Computed values

| formula | case | functional | remark | thermodynamic transition level ε(+1/0) relative to the valence band maximum of amorphous ZrO2 [eV] | thermodynamic transition level (+1/0), energy below the conduction band minimum of amorphous ZrO2 [eV] | thermodynamic transition level ε(+1/0) relative to the valence band maximum of amorphous Al2O3 [eV] | thermodynamic transition level (+1/0), energy below the conduction band minimum of amorphous Al2O3 [eV] |
|---|---|---|---|---|---|---|---|
| vacant O site near the boundary between non-crystalline ZrO2 and non-crystalline Al2O3 | 0.1 Å deep in the a-Al2O3 layer measured from interface 1, bonded to 1 Al and 2 Zr | HSE | one site in one model; one charge is only metastable; the glass itself may hold the carrier; the defect moves or rebonds away from this site; a nearby site is lower; a lower state of another sort isn't counted; this method missed its lab check | 5.44 | -0.38 | 5.49 | -0.05 |